reduced-density amorphous InGaZnO4 (ρ = 4.75 g cm⁻³), O atom (bonded to 1 Ga and 3 Zn; 3.38 Å from the defect) at interstitial H (charge -1; as a hydroxyl; nearest metals Ga at 2.3 Å, Zn at 2.4 Å, In at 2.6 Å, Zn at 2.9 Å and In at 3.0 Å) by LAK on r2SCAN geometries (remark: such values missed their lab check; a learned potential made the glass; metals trap two of the electrons, and in HSE06 such forms are almost never as stable as charge +1) → quadrupole coupling C_Q of ¹⁷O -1.43 MHz
silicon-I, zinc–antimony defect pair (Zn_{Si}–Sb_{Si}), charge 0, spin 1/2, about Cs symmetry, nucleus: Si with 4 Si at 2.35 to 2.36 Å, 3.79 Å from the atom with the most spin, mean of 2 alike, the lower in isotropic coupling's size of 2 such by DFT-HSE06 (remark: probably depends on the cell's size; the isotropic part lacks core polarization) → principal ²⁹Si hyperfine value (smallest in size) -2.40 MHz, principal ²⁹Si hyperfine value (middle in size) -2.48 MHz, principal ²⁹Si hyperfine value (largest in size) -9.77 MHz
clean C54-TiSi2(001), tricarbonyl(trimethylenemethane)ruthenium adsorbed on a full inhibitor layer of pyridine (bound by pyridine → C5H4N* + H*; 3.8 per nm²), lateral cell area: 1.57 nm² by r2SCAN+rVV10 (remark: not checked against measurements; the slab has a lower form) → molecular adsorption energy (negative if bound) -0.69 eV
wurtzite GaN with Mg on 8.33% of the cation sites and Hf on 8.33% of the cation sites, stress-free, one quasi-random Ga40Mg4Hf4N48 cell, uniform polarization reversal through the layered hexagonal structure by HSE06 on r2SCAN+rVV10 geometries (remark: not checked against measurements) → switching barrier 343.0 meV per formula unit
α-AlF3 (R-3c), Be on Al's site by r2SCAN with HSE06 band edges + a polaron self-interaction correction (remark: the host's gap may be too narrow; this method missed its lab check) → transition level above valence band (0/-1) 3.72 eV, transition level below conduction band (0/-1) 6.79 eV
amorphous In-Ga-O with In:Ga = 1:1, O atom (bonded to 3 In and 1 Ga; to 2 In and 1 Ga without the defect; 2.98 Å from the defect) at an O vacancy holding two H (charge 0; as two H on metals; the missing O was bonded to 1 In and 2 Ga; nearest metals Ga at 1.9 Å, Ga at 2.0 Å, In at 2.2 Å, In at 3.2 Å and Ga at 3.2 Å) by DFT-r2SCAN (remark: such values missed their lab check; a learned potential made the glass) → quadrupole coupling C_Q of ¹⁷O 2.31 MHz, field-gradient asymmetry η 0.54
adsorbed layer of H atoms on Al-terminated NiAl(100), simulation cell of 1.0 nm² in the surface plane by rev-vdW-DF2 → work function (23.1 per nm²) 5.91 eV, mean Bader charge per adsorbate (23.1 per nm²) -0.62 e
Mo(110) + 0.5 ML O (2×1, 3-fold hollow) + 10.7 Cl(ads) per nm², lateral cell area of 1.12 nm² by r2SCAN+rVV10 (remark: a rebuilt layer, which a real surface needn't reach) → mean Bader charge (added Cl bonded to 3 Mo) -0.53 e, mean Cl-Mo bond length (added Cl bonded to 3 Mo) 2.500 Å